Simulation summary

Within r²SCAN, PbAs2O6 (P-31m) is found to have a calculated density of 6.57 g/cm3, an energy above the lowest-energy combination of other phases of -67 meV per atom and a cohesive energy of 4.24 eV atom⁻¹. As measured, it has a density of 6.42 g/cm³ (288 K).

Within r²SCAN, CsTaWO6 (Cm, No. 8) is found to have a calculated density of 6.78 g/cm3, an energy above the lowest-energy combination of other phases of 136 meV per atom and a cohesive energy of 6.33 eV atom⁻¹.

Mg3Ge (Fm-3m, No. 225) was studied in GGA-PBEsol, where its calculated density equals 2.93 g/cm3 and its Fermi-level density of states equals 0.38 per eV per atom.

Sn(NH3)2Br2 (Fmm2, No. 42) was studied in r2SCAN+rVV10, where its calculated density equals 3.23 g/cm3, its energy above the lowest-energy combination of other phases equals 1 meV per atom and its cohesive energy equals 3.28 eV atom⁻¹.

Within r2SCAN+rVV10, InGa2AsTe3 (Cm, No. 8) is found to have a calculated density of 5.64 g/cm3, an energy above the lowest-energy combination of other phases of 37 meV per atom and a cohesive energy of 3.13 eV atom⁻¹.

MgRuB2 (Pnma, No. 62) was studied in r²SCAN, where its calculated density equals 5.61 g/cm3, its energy above the lowest-energy combination of other phases equals 69 meV per atom, its cohesive energy equals 5.33 eV atom⁻¹ and its Fermi-level density of states equals 0.23 per eV per atom.

Within r2SCAN+rVV10, KAlTe2 (I4/mcm, No. 140) is found to have a calculated density of 4.21 g/cm3 and a cohesive energy of 3.37 eV atom⁻¹.

Be5CN2 (I-4m2, No. 119) was studied in r²SCAN, where its calculated density equals 2.59 g/cm3, its energy above the lowest-energy combination of other phases equals 110 meV per atom and its cohesive energy equals 5.28 eV atom⁻¹.

Within r2SCAN+rVV10, thallium tetrathiophosphate (Tl3PS4) (I-43m, No. 217) is found to have a calculated density of 5.98 g/cm3, an energy above the lowest-energy combination of other phases of 54 meV per atom and a cohesive energy of 3.32 eV atom⁻¹. In experiments on Tl3PS4 (K3PS4 type, Pnma), the density is 6.04 g/cm³ (X-ray density, X-ray diffraction).

Within r²SCAN, LaRhGe2 (Cmcm, No. 63) is found to have a calculated density of 7.77 g/cm3, an energy above the lowest-energy combination of other phases of -13 meV per atom, a cohesive energy of 5.21 eV atom⁻¹ and a Fermi-level density of states of 0.44 per eV per atom.

Within r²SCAN, Na2BaBiH (P4/mmm, No. 123) is found to have a calculated density of 4.71 g/cm3, an energy above the lowest-energy combination of other phases of 68 meV per atom and a cohesive energy of 2.39 eV atom⁻¹.

Within r2SCAN+rVV10, Ag2TiCl6 (P-31m, No. 162) is found to have a calculated density of 3.95 g/cm3 and a cohesive energy of 3.46 eV atom⁻¹.

Within r²SCAN, Na2Ca2LuSbF12 (P3, No. 143) (spin-restricted) is found to have a calculated density of 4.91 g/cm3 and a cohesive energy of 4.92 eV atom⁻¹.

Within r²SCAN, YAl2AsSe6 (P1, No. 1) is found to have a calculated density of 4.20 g/cm3, an energy above the lowest-energy combination of other phases of 34 meV per atom and a cohesive energy of 3.99 eV atom⁻¹.

NaZr3Te3 (P63/m, No. 176) was studied in r2SCAN+rVV10, where its calculated density equals 5.57 g/cm3, its energy above the lowest-energy combination of other phases equals 246 meV per atom, its cohesive energy equals 4.57 eV atom⁻¹ and its Fermi-level density of states equals 0.28 per eV per atom.

SrNiGe (Pnma, No. 62) was studied in r²SCAN, where its calculated density equals 5.38 g/cm3, its energy above the lowest-energy combination of other phases equals -32 meV per atom, its cohesive energy equals 3.99 eV atom⁻¹ and its Fermi-level density of states equals 0.54 per eV per atom.

Within r²SCAN, MgBeGa2Te5 (P1, No. 1) is found to have a calculated density of 4.95 g/cm3, an energy above the lowest-energy combination of other phases of 27 meV per atom and a cohesive energy of 3.05 eV atom⁻¹.

Within r²SCAN, CaYAgS3 (R3m, No. 160) is found to have a calculated density of 3.95 g/cm3 and a cohesive energy of 4.83 eV atom⁻¹.

W3Re2B4C3 (P3m1, No. 156) was studied in r²SCAN, where its calculated density equals 14.23 g/cm3, its energy above the lowest-energy combination of other phases equals 44 meV per atom, its cohesive energy equals 7.49 eV atom⁻¹ and its Fermi-level density of states equals 0.22 per eV per atom.

holmium digallide (HoGa2) (P6/mmm, No. 191) was studied in r²SCAN, where its calculated density equals 8.25 g/cm3, its energy above the lowest-energy combination of other phases equals -67 meV per atom and its Fermi-level density of states equals 0.35 per eV per atom.

Within r²SCAN, YIr3C (Pm-3m, No. 221) is found to have a calculated density of 15.32 g/cm3 and a Fermi-level density of states of 0.357 per eV per atom.

Within r²SCAN, OsP3 (P21/c, No. 14) is found to have a calculated density of 7.66 g/cm3, an energy above the lowest-energy combination of other phases of 53 meV per atom and a cohesive energy of 5.05 eV atom⁻¹.

Na3TaSe4 (I-43m, No. 217) was studied in r²SCAN, where its calculated density equals 4.51 g/cm3, its energy above the lowest-energy combination of other phases equals 29 meV per atom and its cohesive energy equals 3.82 eV atom⁻¹.

ScRh3H4 (P-43m) was studied in r²SCAN, where its calculated density equals 8.02 g/cm3, its energy above the lowest-energy combination of other phases equals -64 meV per atom, its cohesive energy equals 4.17 eV atom⁻¹ and its Fermi-level density of states equals 0.04 per eV per atom.

Within r2SCAN+rVV10, Hg3Ta2O2F8 (P-1, No. 2) is found to have a calculated density of 7.83 g/cm3 and a cohesive energy of 4.76 eV atom⁻¹.

SrTl (Pm-3m) was studied in r²SCAN, where its calculated density equals 7.22 g/cm3, its cohesive energy equals 2.46 eV atom⁻¹ and its Fermi-level density of states equals 0.52 per eV per atom.

PdAg2Cd (I4/mmm, No. 139) was studied in GGA-PBEsol, where its calculated density equals 10.88 g/cm3 and its Fermi-level density of states equals 0.30 per eV per atom.

Within r2SCAN+rVV10, TlBiO2 (C2/c, No. 15) is found to have a calculated density of 9.05 g/cm3, an energy above the lowest-energy combination of other phases of 31 meV per atom and a cohesive energy of 3.73 eV atom⁻¹.

Ba2CuSe (Cmcm, No. 63) was studied in r²SCAN, where its calculated density equals 4.82 g/cm3, its energy above the lowest-energy combination of other phases equals 70 meV per atom, its cohesive energy equals 3.77 eV atom⁻¹ and its Fermi-level density of states equals 0.65 per eV per atom.

calcium selenite (CaSeO3) (P21/m, No. 11) was studied in r2SCAN+rVV10, where its calculated density equals 4.10 g/cm3, its energy above the lowest-energy combination of other phases equals 44 meV per atom and its cohesive energy equals 4.73 eV atom⁻¹.

Within r2SCAN+D4, CuHS (P4/nmm) is found to have a calculated density of 4.00 g/cm3.

Li3MgB4 (P-6m2, No. 187) was studied in r²SCAN, where its calculated density equals 1.68 g/cm3, its cohesive energy equals 4.06 eV atom⁻¹ and its Fermi-level density of states equals 0.135 per eV per atom.